DFT results

- α-cristobalite SiO2(101) slab with single (Q3) silanols at a coverage of 4.9 nm⁻², S atom (in C8H21HfN2S; bonded to H and Hf; accepting an H bond from O) of the adsorbed product of the step O-Hf(NEt2)3* + H2S → O-Hf(NEt2)2(SH)* + HNEt2 (earlier: Hf(NEt2)4 binds at O-H and loses NEt2 as HNEt2), at a coverage of 0.61/nm²: r2SCAN+rVV10 (remark: the product may have lower forms) r(S-H) 1.35 Å, r(S-Hf) 2.51 Å, H···A distance as acceptor A in O–H···A 2.14 Å, z − z(top heavy atom of the adsorbate-free surface) 1.9 Å
- zinc-blende ZnS(110), with one H2S for each top Zn, a third of them split into SH and H, surface S atom (bonded to H and Zn, and to O of the adsorbate; donating an H bond to S; 0.2 Å below the adsorbate-free surface's top heavy atom) beside reacted atomic O (turned into OH (with H from the slab, on S)), coverage 0.82 per nm²: r2SCAN+rVV10 (remark: the surface is metastable, as it has a lower form; other products may be lower) r(S-H) 1.38 Å, r(S-Zn) 2.42 Å, surface–adsorbate S–O bond length 1.64 Å, d(H···S) of the donated H-bond 2.24 Å